| Formula | Symmetry | System | Theory | Remark | Result |
|---|---|---|---|---|---|
| Sr$_2$SF$_2$ (10$\bar{1}$2) | P$\bar{3}$m1, No. 164 | - | band alignment in G0W0 (on r2SCAN's bands) | - | IP (G0W0, most stable surface) 6.18 eV; E$_{vac}$ − E$_{CBM}$ (G0W0, most stable face) 0.68 eV |
| Na$_2$SO$_4$ (001) | Fddd, No. 70 | - | band alignment in G0W0 (on r2SCAN's bands) | about 2.2 eV less on a face of like energy | IP (G0W0, most stable surface) 9.86 eV; G0W0 electron affinity 0.52 eV |
| Cs3Ba2TaO6 | C2/m | (001) surface | band alignment in G0W0 (on r2SCAN's bands) | about 1.5 eV more on a face of like energy | IP (G0W0, most stable surface) 2.89 eV; G0W0 electron affinity -1.39 eV |
| RaZn$_3$Se$_4$ (10$\bar{1}$0) | P3$_1$21, No. 152 | - | band alignment in G0W0 (on r2SCAN's bands) | about 0.4 eV more on a face of like energy | IP (G0W0, most stable surface) 6.41 eV; G0W0 electron affinity 3.87 eV |
| Ge$_{10}$Se$_{17}$F$_6$ (001) | C2, No. 5 | - | band alignment in G0W0 (on r2SCAN's bands) | - | IP (G0W0, most stable surface) 8.40 eV; G0W0 electron affinity 5.68 eV |
| LiZn$_8$GaSe$_2$S$_8$ (001) | P2/m, No. 10 | - | band alignment in G0W0 (on r2SCAN's bands) | - | IP (G0W0, most stable surface) 7.32 eV; G0W0 electron affinity 4.33 eV |
| K$_2$Na$_4$Ba$_3$O$_6$ (0001) | P$\bar{3}$m1, No. 164 | - | band alignment in G0W0 (on r2SCAN's bands) | - | IP (G0W0, most stable surface) 2.63 eV; G0W0 electron affinity -1.80 eV |
| Li$_2$(NH$_3$)Te (10$\bar{1}$0) | P3m1, No. 156 | - | band alignment in G0W0 (on r2SCAN's bands) | - | IP (G0W0, most stable surface) 5.32 eV; G0W0 electron affinity 0.79 eV |
| Sr$_6$PbZr(BO$_3$)$_6$ (02$\bar{2}$1) | R$\bar{3}$, No. 148 | - | band alignment in G0W0 (on r2SCAN's bands) | about 1.7 eV less on a face of like energy | IP (G0W0, most stable surface) 6.73 eV; E$_{vac}$ − E$_{CBM}$ (G0W0, most stable face) 0.34 eV |
| Ba2BeSiO2N2 | C2 | (100) surface | band alignment in G0W0 (on r2SCAN's bands) | - | IP (G0W0, most stable surface) 2.87 eV; G0W0 electron affinity -1.89 eV |
| Ge$_9$Se$_{16}$F$_4$ (001) | I$\bar{4}$, No. 82 | - | band alignment in G0W0 (on r2SCAN's bands) | - | IP (G0W0, most stable surface) 8.27 eV; G0W0 electron affinity 5.31 eV |
| Rb$_2$MgHfS$_4$ (10$\bar{1}$) | P2/c, No. 13 | - | band alignment in G0W0 (on r2SCAN's bands) | - | IP (G0W0, most stable surface) 5.61 eV; G0W0 electron affinity 1.92 eV |